We ran r2SCAN meta-GGA on the (001) surface of Sc2FeC2 [C2/m] (10.8 Å film) and found that its mean distance to the closest neighbouring atom is 1.966 angstrom, its slab thickness between the outermost nuclei is 9.525 angstrom and its shortest interatomic distance d_min is 1.759 angstrom.

When a (100)-oriented film of Y2AuSi2 (approximately 10 Å thick, indexed in the unit cell of the ordered structure) is calculated with DFT (PBEsol), the lattice parameter along the a axis is 4.276 angstrom, the b-axis lattice constant is 6.782 angstrom, the mean distance to the closest neighbouring atom is 2.656 angstrom and the distance between the outermost atomic planes is 8.946 angstrom.

When an In-on-Al substitution in Ga2AlN2As [#44] (sublattice concentration 1/5) is calculated with DFT (PBEsol), the substitution energy E_sub is 1.6 eV.

We ran r2SCAN meta-GGA on a neutral vacant Se site (site 1 of 3) in BaAg2GeSSe3 [#1] (32 atoms per supercell) and found that its average nearest-neighbor outward relaxation at the defect site is -0.250 angstrom and its maximum displacement of a host atom from its unrelaxed position is 0.543 angstrom.

We ran DFT (PBEsol) on a (11-20) slab of ordered ZnS0.25Se0.75 [#156] (film thickness 7.9 Å) and found that its specific surface energy is 0.4 J/m^2.

When Pt substituting for Al in NiAl2O4 [I41/amd] (1 in 8) is calculated with HSE06 hybrid DFT, the net spin magnetic moment per cell is 7 Bohr magnetons and the maximum local spin moment is 1.705 Bohr magnetons.

When VMoSi4 [#67] is calculated with HSE06 hybrid DFT, the DOS near EF (about ±0.4 eV) is 0.257 states/eV per atom and the max. Γ phonon freq. (computed cell) is 440.3 cm⁻¹.

We ran r2SCAN meta-GGA on a neutral vacant In site (next to 6 Pd) in PdIn [#12] (30 atoms per supercell) and found that its DOS near EF (about ±0.4 eV) is 0.378 states/eV per atom.

We ran r2SCAN meta-GGA on YPdZn [#189] and found that its DOS near EF (about ±0.2 eV) is 0.686 states/eV per atom.

When GaAl3N3As [#156] is calculated with r2SCAN meta-GGA, the DOS near EF (about ±0.4 eV) is 0.087 states/eV per atom.

When a (0 0 1) slab of RhPt8Pd2 [#12] (film thickness 17.8 Å) is calculated with r²SCAN+D3(BJ)-ATM, the WF is 5.0 eV.

We ran DD-RSH-CAM on K3InP2 [#72] and found that its theoretical largest spacing between adjacent energy levels near the Fermi level is 1.790 eV and its theoretical occupied-unoccupied gap is 1.790 eV.

When CsRb2MgBr5 [#71] is calculated with HISS, the theoretical Eg (direct) is 5.507 eV.

We ran DFT (PBEsol) on a (1 0 0) slab of La2NiGaSi2 [#44] (film thickness 4.1 Å) and found that its DOS near EF (about ±0.2 eV) is 0.843 states/eV per atom.

We ran r2SCAN meta-GGA on a Ni-on-Si substitution in Sc3SiC [#221] (sublattice concentration 1/7) and found that its substitution energy E_sub is 1.6 eV.

We ran MACE-MPA-0 (machine-learned potential) on MgY2Pd3 [#123] and found that its V/N is 20 Å3/atom.

When a free-standing 2D crystal of RhSbSe4 [#12] (thickness of 3 layers) is calculated with N12, the EA is 4.5 eV.

We ran HSE06 hybrid DFT on ordered Sr0.5Ca0.5Cu2Al3 [#191] (remark: doubtful: it includes the strain energy of another functional's geometry) and found that its formation energy is -0.3 eV per atom.

We ran r2SCAN meta-GGA on a (1 1 0) slab of ordered InP0.5As0.5 [#31] (film thickness 8.2 Å) and found that its EA is 4.0 eV.

When TaW2MoP4 [#187] is calculated with DFT (PBEsol), the formation energy is -0.7 eV per atom.

We ran DFT (PBEsol) on SrPt2Ge [#194] and found that its formation energy is -0.7 eV per atom.

We ran HSEsol+SOC on Ba4MgIn [#123] (remark: doubtful) and found that its DOS near EF (about ±0.2 eV) is 0.661 states/eV per atom.

We ran r2SCAN meta-GGA on a Si-on-Al substitution in H6AlO4I [#15] (sublattice concentration 1/4) and found that its lattice parameter along the a axis is 9.623 angstrom, its cell length c is 5.133 angstrom, its mean dopant-site bond length (CN = 6) is 1.791 angstrom and its volumetric strain based on volume per atom is -0.142 %.

We ran HSE06 hybrid DFT on a neutral As-on-P antisite in ordered AlP0.4As0.2Sb0.4 [#44] (70-atom simulation cell, with respect to the elemental phases) and found that its formation energy is 0.1 eV.

We ran r2SCAN meta-GGA on ZrAuIn [#186] and found that its lattice parameter along the a axis is 4.592 angstrom and its cell length c is 6.925 angstrom.

We ran DFT-LDA on Cs4H2FBr [#47] and found that its electron band mass is 0.63 m0.

We ran DFT (PBEsol) on CaFe2SiP [#107] and found that its DOS near EF (about ±0.2 eV) is 0.809 states/eV per atom, its Voigt–Reuss–Hill shear modulus is 88.91 GPa, its Young's modulus (Voigt–Reuss–Hill average) is 214.3 GPa, its C11 is 261.9 GPa, its C12 is 79.49 GPa and its C13 is 69.18 GPa.

When a (0001) slab of VRh3 [#194] (film thickness 10.7 Å) is calculated with r2SCAN meta-GGA, the WF is 5.0 eV.

When a (1 0 0) slab of CaRh2GaGe [#129] (film thickness 8.3 Å) is calculated with DFT-LDA (remark: doubtful: it includes the strain energy of another functional's geometry), the specific surface energy is 1.5 J/m^2.

We ran SevenNet-l3i5 (machine-learned potential) on ThNiPb [#216] and found that its V/N is 24 Å3/atom.

We ran r²SCAN+rVV10 on ZrRuFeSn [#215] and found that its formation energy is -0.4 eV per atom.

We ran r2SCAN meta-GGA on a (1 1 0) slab of Pt4Pd4Zn [#139] (film thickness 17.4 Å) and found that its mean distance to the closest neighbouring atom is 2.697 angstrom, its slab thickness between the outermost nuclei is 15.52 angstrom and its shortest interatomic distance d_min is 2.657 angstrom.